First-principles data

With DFT (r2SCAN), we obtain for Sc-site Lu (Lu(Sc)) in scandium indium telluride ScInTe3 (No. 9) (substituted fraction x = 1/6) (remark: doubtful: it includes the strain energy of another functional's geometry) a substitution energy of -0.27 eV.

With hybrid DFT (HSE06), we obtain for La-site Y (Y(La)) in Ru2La2CGe2 (No. 12) (substituted fraction x = 1/8) a density of states within about 0.4 eV of the Fermi level of 0.350 states/eV per atom.

Calculations on the (100) BiSb3Te6 surface (No. 44) (film thickness 8.7 Å) with DFT (r2SCAN) (remark: doubtful) yield a density of states within about 0.2 eV of the Fermi level of 0.305 states/eV per atom.

Calculations on a neutral missing Au atom (v(Au)) (next to 8 Au, 1 Hf and 3 In) in Hf-Au-In compound HfAu6In (No. 12) (32-atom supercell, referenced to the pure elements) with WC (remark: doubtful: it includes the strain energy of another functional's geometry) yield a formation energy of 0.79 eV.

With hybrid DFT (HSE06), we obtain for the beryllium phosphide BeP2 (No. 15) a formation energy of -0.41 eV/atom.

Calculations on the (110) surface plane of hafnium tantalum molybdenum silicide Hf2TaMoSi2 (No. 26) (film thickness 9.7 Å) with rMS-RPBEl (remark: doubtful: it includes the strain energy of another functional's geometry) yield a surface energy of 2.88 J/m2.

Calculations on Rb2NaLiCu2As2 (Pm) with DFT-PBEsol yield a transverse speed of sound in a polycrystal of 1.669 km/s and an elastic Debye temperature of 186.3 K.

With r2SCAN+D3(BJ)-ATM, we obtain for a neutral Sb vacancy (site 2 of 2) in BaSb (P-62m) (36-atom cell) a calculated widest gap near the Fermi level of 0.326 eV and a calculated gap between filled and empty levels of 0.000 eV.

With hybrid DFT (HSE06), we obtain for Zn-site Al (Al(Zn)) (next to 4 Pt and 4 Zn) in Zr-Pt-Zn compound ZrPtZn2 (No. 216) (substituted fraction x = 1/16) (remark: doubtful: it includes the strain energy of another functional's geometry) a substitution energy of -0.92 eV.

With DFT-PBEsol, we obtain for C-site B (B(C)) (next to 1 Al) in yttrium aluminum carbide Y3AlC3 (No. 51) (substituted fraction x = 1/12) a density of states within about 0.4 eV of the Fermi level of 0.337 states/eV per atom.

With DFT-PBEsol, we obtain for the Co-Pt compound Co3Pt (No. 139) a lowest optical phonon at the zone centre (negative if imaginary) of 100.3 cm⁻¹.

Calculations on the barium indium arsenide BaInAs (No. 62) with SevenNet-0 (machine-learned potential) yield a bulk modulus of 28 GPa.